DFT results

Calculations on NiMn₂P₃O₁₂ [C2] with r²SCAN+U yield a mean atoms-in-molecules (AIM) basin volume for Ni of 10.3 Å^3, a mean atoms-in-molecules (AIM) basin volume for Mn of 7.1 Å^3, a mean atoms-in-molecules (AIM) basin volume for P of 2.8 Å^3 and a mean atoms-in-molecules (AIM) basin volume for O of 14.5 Å^3.

Calculations on NbZrO₄ [Cmmm] with r²SCAN yield a computed bandgap of 0.15 eV.

Calculations on Bi₂CaO₄ [Fdd2] with r²SCAN yield an elastic stiffness constant C11 of 107 GPa, an elastic stiffness constant C12 of 51.8 GPa, an elastic stiffness constant C13 of 59.9 GPa, an elastic stiffness constant C22 of 143 GPa, an elastic stiffness constant C23 of 74.1 GPa and an elastic stiffness constant C33 of 148 GPa.

Calculations on Ca4Au5Si2 [P2/m] with r²SCAN yield an optical dielectric constant (real part, 633 nm) of -10 and an imaginary relative permittivity (2nk) at 633 nm of 11.

Calculations on C₁₆H₉NO₆ [Pc] with r²SCAN+rVV10 yield a C 2p PDOS per atom integrated over occupied states of 2.6, a band center ε_2p − E_VBM of occupied C states of -5.21 eV, a H 1s PDOS per atom integrated over occupied states of 0.7, a band center ε_1s − E_VBM of occupied H states of -6.15 eV, an O 2p PDOS per atom integrated over occupied states of 4.4 and a band center ε_2p − E_VBM of occupied O states of -4.32 eV.

With HSE, we obtain for FeMnY₂O₆ [P2₁/c] a largest absolute integrated magnetization in any Fe atomic sphere of 3.95 μ_B and a largest absolute integrated magnetization in any Mn atomic sphere of 3.29 μ_B.

Calculations on LaVS3 [Pnma] with r²SCAN yield a computed bandgap of 0.33 eV.

With r²SCAN, we obtain for Sn₃Nb₂Zr₃ [P6₃/mcm] a mean atoms-in-molecules (AIM) charge on Zr of 1.12 e, a mean atoms-in-molecules (AIM) charge on Nb of 0.50 e and a mean atoms-in-molecules (AIM) charge on Sn of -1.45 e.